r²SCAN gives Fe2 Ga1 Sc8 (C2/m) a mean Bader effective charge QB of Sc of 1.13 e, a mean Bader effective charge QB of Fe of -3.23 e and a mean Bader effective charge QB of Ga of -2.60 e.
r2SCAN+rVV10 shifted to the HSE06 gap predicts that Cl8 Cs3 Pu2 (P-1) has a n(589 nm) at 41° from the a axis of 1.64, a real part of the refractive index at 589 nm with the electric field 43° off the b axis of 1.81 and a refractive index n for 589 nm light polarised at 44° to the c axis of 1.83.
r2SCAN+rVV10 gives Np1 Rb3 Te6 U2 (C2/m) a VB1–VB2 splitting in the spin channel of the VBM of 0.01 eV.
r2SCAN+rVV10 gives C19H11Cl2N3O2S (P-1) an energy above the convex hull of 304 meV/atom, a cohesive energy per atom of 5.29 eV per atom and a crystallographic density Dx of 1.65 g/cm^3.
r²SCAN predicts that Al1 Ca1 Cu2 Zn1 (Imm2) has a mean Bader effective charge QB of Ca of 1.39 e, a mean Bader effective charge QB of Cu of -0.82 e, a mean Bader effective charge QB of Zn of -0.82 e and a mean Bader effective charge QB of Al of 1.05 e.
r2SCAN+rVV10 predicts that C1 Te3 Y4 (Cmmm) has a bare Drude plasma energy of 2.61 eV, a lowest unscreened intraband plasma energy over electric-field directions of 2.21 eV, a ħω of the lowest plasmon of 15.74 eV, an αs (opaque sample) of 66 %, a luminous transmittance of a 10 nm thick film of 51 % and a width of the energy range where the principal components of Re ε differ in sign of 0.00 eV.
HSE predicts that F4 Li1 Tl1 (I4_1/a) has a computed lowest direct bandgap of 4.95 eV, a computed Eg (with SOC) of 4.74 eV and a computed spin-orbit-corrected direct band-gap energy of 4.93 eV.
r²SCAN predicts that La2MgPd3Si4 (P-4m2) has a second-order elastic constant C11 of 189 GPa, a second-order elastic constant C12 of 57.3 GPa, a second-order elastic constant C13 of 85.9 GPa, a second-order elastic constant C33 of 166 GPa, a second-order elastic constant C44 of 68.5 GPa and a second-order elastic constant C66 of 43.8 GPa.
r²SCAN predicts that Ge8 Rh1 Sc4 (Pmm2) has a volume per atom of 18.2 Å³/atom.
r2SCAN+U gives CdVO3 (Pnma) a μ_V of 0.73 μ_B.
r2SCAN+rVV10 shifted to the HSE06 gap gives N2H3I3 (P21/m) a computed optical absorption onset relative to Eg of 0.32 eV, a direct optical absorption onset E_onset at 10 μm⁻¹ of 2.27 eV, an α at 589 nm (direct transitions only) of 7.3 per μm and an ideal solar cell efficiency η (thickness L = 0.5 μm, direct absorption) of 21.7 %.
r²SCAN gives SrFeN2 (P-1) an energy above the convex hull of 36 meV/atom, a cohesive energy per atom of 4.58 eV per atom and a crystallographic density Dx of 4.96 g/cm^3.